Within r²SCAN, Ca2GaSe4 (P21/c) is found to have a bulk elastic modulus of 33 GPa.
La8Bi2Te4SeS (C2/m) was studied in GGA-PBEsol, where its bulk elastic modulus equals 63 GPa.
Within SevenNet-0 (machine-learned potential), Mn2InN (P63/mmc) (remark: not the ground state) is found to have a bulk elastic modulus of 81 GPa.
Within SevenNet-0 (machine-learned potential), HfNbO4 (Pc) is found to have a bulk elastic modulus of 181 GPa.
VSn3S6Se2 (C2) was studied in SevenNet-l3i5 (machine-learned potential), where its bulk elastic modulus equals 33 GPa.
Within SevenNet-l3i5 (machine-learned potential), Al7As3P4 (R3m) is found to have a bulk elastic modulus of 77 GPa.
Within MACE-MPA-0 (machine-learned potential), ZnHfO3 (R-3) is found to have a bulk elastic modulus of 153 GPa.
Ni2CuSn (P4/mmm) was studied in GGA-PBEsol, where its bulk elastic modulus equals 173 GPa.
Within GGA-PBEsol, Gd2Zn2In (P4/mbm) is found to have a bulk elastic modulus of 66 GPa.
Within PET-OMat-S (machine-learned potential), Zr5Al2Ge3 (R-3m) is found to have a bulk elastic modulus of 91 GPa.
Within SevenNet-l3i5 (machine-learned potential), Ca4SbBr5 (C2/m) is found to have a bulk elastic modulus of 13 GPa.
RhGa2 (Fm-3m) (on the lattice of RhSn2) was studied in PET-OMat-S (machine-learned potential), where its bulk elastic modulus equals 20 GPa.